First-principles data

Within PBEsol, LaRhAsO (100) (P4/nmm) (d_slab = 6.1 Å) is found to have an E_vac − EF of 3.69 eV.
Within HSE06, the (110) face of Ti2MoAu intermetallic (P4/mmm) (d_slab = 6.8 Å) (remark: doubtful: it includes the strain energy of another functional's geometry) is found to have a surface energy γ of 2.12 J/m2.
Within PBEsol, a neutral Cd-on-Pb antisite defect (site 4 of 4) in Pb4CdSe2Te3 (Cm) (30-atom supercell, referenced to the pure elements) is found to have an E_f of 0.25 eV.
Within LDA, the (11-20) surface of InSnSb (P3m1) (4.3 Å film) is found to have an E_vac − EF of 4.35 eV.
The (101) face of praseodymium iron silicide PrFe2Si2 (I4/mmm) (d_slab = 3.6 Å) was studied in MS0, where its theoretical band gap equals 0.00 eV.
The (010) surface of Rb2CuVS4 (Fddd) (16.6 Å film) was studied in HSE12s, where its ionisation energy equals 5.03 eV.
The (10-10) face of calcium gold indium germanide Ca3AuIn3Ge2 (P-62m) (d_slab = 6.3 Å) was studied in r2SCAN+SOC, where its E_vac − EF equals 3.50 eV.
Si substituting for C in Ti3PtC2 (P63/mmc) (1 in 16) was studied in HSE06, where its DOS within ~0.4 eV of EF equals 0.393 states/eV per atom.